DFT results

r2SCAN+rVV10 gives C₁₅H₁₈O₄ (#4) a d_NN(H–O) of 0.98 Å, a d_NN(C–H) of 1.08 Å, a d_NN(C–O) of 1.21 Å and a shortest C–C distance of 1.39 Å.

r²SCAN predicts that CrCa₃N₃ (#176) has a d_NN(Cr–N) of 1.72 Å and a d_NN(Ca–N) of 2.50 Å.

r²SCAN gives Y₃Si₂S₈At (#15) a d_NN(Si–S) of 2.11 Å, a d_NN(Y–S) of 2.85 Å and a d_NN(Y–At) of 3.17 Å.

r²SCAN gives BaCuN (P42/mmc) a d_NN(Cu–N) of 1.89 Å and a d_NN(Ba–N) of 2.79 Å.

r²SCAN predicts that Sn₂Li₅ (#166) has a d_NN(Li–Sn) of 2.76 Å and a shortest Li–Li distance of 2.78 Å.

r²SCAN predicts that SrEuAg2Te2F2 (P4mm) has a d_NN(Sr–F) of 2.52 Å, a d_NN(Eu–F) of 2.54 Å and a d_NN(Ag–Te) of 2.90 Å.

r2SCAN+U+rVV10 predicts that Co₂K₃Br₈ (#166) has a d_NN(Co–Br) of 2.36 Å and a d_NN(K–Br) of 3.13 Å.

r²SCAN predicts that Ni₁₅Fe₄As (#123) has a shortest Ni–Ni distance of 2.47 Å, a d_NN(Fe–Ni) of 2.48 Å and a d_NN(Ni–As) of 2.49 Å.